DFT results

r²SCAN on r²SCAN+rVV10 geometries run on (2×2) phase of fcc-site O on Ir(111) at 1/4 ML coverage, intact adsorbed SiH3(NMe2), coverage = 0.98/nm2 (remark: at best metastable, as a reacted form is lower) finished: work function with the adsorbate = 4.64 eV